trigonal FOY, boron replacing fluorine (BF) by HSE (remark: a charge may not be stable; the carriers may be the host's own; the host's gap may be too narrow) -> transition level (4-/3-) above Ev 6.40 eV, transition level (4-/3-) below Ec 0.23 eV
bare AlN(10-10), etch step NF3(g) → 3 F (each on 1 Al) + N (on 1 Al and 1 N) (NF3 breaking its N-F bond), 0.93 nm² cell by r²SCAN+rVV10 -> calculated band gap of the thin slab before the reaction step, including surface states 3.12 eV, calculated Eg of the thin slab with adsorbed products, surface states included 2.31 eV
surface-fluorinated wurtzite ZnO(10-10), θ(F) = 11.9 nm⁻², reaction Zn* + 2 F* + pyridine(g) → Zn vacancy + ZnF2(py)(g) (py = pyridine) at a top Zn atom (originally bonded to 4 F and 1 O), 1.34 nm² cell by ωB97M-V//r²SCAN+rVV10 (remark: not checked against measurements; the surface is metastable, as it has a lower form) -> overall reaction energy per removed atom 1.53 eV
a-HfO2 with a surface OH coverage of 6.7 per nm², reaction OH* + Si(nBu)(OH)3 → C4H11O3Si* + H2O (Si(nBu)(OH)3 = butyltrihydroxysilane), 1.19 nm² cell, gas at 10 Pa by transition-state theory on HSE06-D3(BJ)//r²SCAN+rVV10 (remark: not checked against measurements; one patch of a glass that a learned potential made; with estimated vibrations) -> Ea for desorption of the gaseous product (Arrhenius, 250 °C) 0.92 eV, log10(k_des/s⁻¹) of the gaseous product at 250 °C 7.7
gas-phase dissociation AlH2(nBu) → AlH(nBu) + H by PBE0-D3(BJ)//ωB97X-D3(BJ) (remark: not checked against measurements) -> energy required to break the bond at T = 0 K 3.40 eV
H at an interstitial site in amorphous In-Ga-Zn oxide (In:Ga:Zn = 3:1:1 at. ratio) by r²SCAN (remark: a learned potential made the glass; not checked against measurements; leaves out levels buried in the valence band; some of its traps are shallow in r2SCAN, and may ionise in a larger cell) -> standard deviation over sites of the filled Kohn-Sham defect level (charge -1, as a hydroxyl beside two trapped electrons) 0.28 eV
tetragonal PSnSr (No. 129), r2SCAN structure by r²SCAN + Boltzmann transport with a constant relaxation time (remark: this method missed its lab check on Hall coefficients for a constant mean free path; without dispersion, so weakly bound layers or chains may lie too far apart; so anisotropic that a polycrystal's value can lie far from the mean) -> low-field Hall coefficient R0 for H ∥ a at T = 295 K -6.04 ×10⁻¹⁰ m³/C, ordinary Hall coefficient R0 in the low-field limit (T = 295 K, H ∥ c, negative for electrons) -2.80 ×10⁻¹⁰ m³/C, 295 K ordinary Hall coeff. (low field, avg. over directions, − for electrons, + for holes) -4.96 ×10⁻¹⁰ m³/C
TaCl5 + NH3 dissociation channel of the isolated TaCl5(NH3) molecule by PBE0-D3(BJ)//ωB97X-D3(BJ) (remark: not checked against measurements) -> energy required to break the bond at T = 0 K 1.19 eV
bare Ru(0001) surface versus a methylated amorphous SiO2 surface used to model SiOCH, with 2.8 Si-CH3 and 1.4 OH per nm², initial uptake of RuO4 after the inhibitor acetic acid (100 Pa; a full layer wherever it stays), precursor at 10 Pa by transition-state theory on r²SCAN+rVV10 (no better than guessing on published processes) (remark: this method missed its lab check on sticking probabilities; first steps on ideal surfaces, not a film's selectivity; one patch of a glass that a learned potential made; the limits are for a further step that takes 1 s or no time; the slab may have a lower form; this approach missed its lab check on selectivity; uptake on Ru(0001) is rough; uptake on SiOCH may be too low) -> log10 uptake-rate ratio, Ru(0001) over SiOCH, at 150 °C (lower bound) 5.3, log10 uptake-rate ratio, Ru(0001) over SiOCH, at 250 °C (lower bound) 4.0, log10 uptake-rate ratio, Ru(0001) over SiOCH, at 350 °C (lower bound) 2.5, upper limit of the log10 uptake-rate ratio Ru(0001)/SiOCH at 150 °C 12.5, upper limit of the log10 uptake-rate ratio Ru(0001)/SiOCH at 250 °C 9.1, upper limit of the log10 uptake-rate ratio Ru(0001)/SiOCH at 350 °C 8.6
Cl-terminated Si(110), reaction SiH2(g) + Cl* → SiH2Cl* (insertion in a surface bond) at a surface Si atom, 1.25 nm² cell by transition-state theory on RPBE//r²SCAN+rVV10 (remark: not checked against measurements; a structure isn't fully relaxed; includes the strain of a crowded layer) -> log10 of the reaction rate per free site in s⁻¹ from the gas at 1 Torr and 400 °C -3.8, log10 of the reaction rate per free site in s⁻¹ from the gas at 1 Torr and 600 °C -2.4, log10 of the reaction rate per free site in s⁻¹ from the gas at 1 Torr and 800 °C -1.6, log10 of the reaction rate per free site in s⁻¹ from the gas at 1 Torr and 1000 °C -0.9
InGaZnO4 in the amorphous phase, O atom (bonded to 1 In, 1 Ga and 2 Zn; 3.63 Å from the defect) at interstitial H (charge +1; as a hydroxyl; nearest metals Ga at 2.3 Å, Zn at 2.5 Å, Zn at 2.5 Å, In at 2.6 Å and Zn at 2.7 Å) by HSE06 on r²SCAN geometries (remark: such values missed their lab check; a learned potential made the glass) -> ¹⁷O C_Q -2.94 MHz
SiCl3CH3* → SiCl2CH3* + Cl* on Ir(111) by harmonic transition-state theory on RPBE//rev-vdW-DF2 -> log10(k_rev/s⁻¹) at 300 °C, per site at unit coverages -1.5, log10 of the reaction probability per gas-surface collision at 300 °C -15.7